DFT results

| Compound | Space group | Method | ε′(633 nm) | ε″(633 nm) |
|---|---|---|---|---|
| Gd5Si4 | Pnma | r²SCAN | 8.8 | 16 |